* orthorhombic indium niobate (Pnc2, No. 30), -2.4% biaxial strain in the (001) plane: rMS-RPBEl calculated lowest direct bandgap 3.796 eV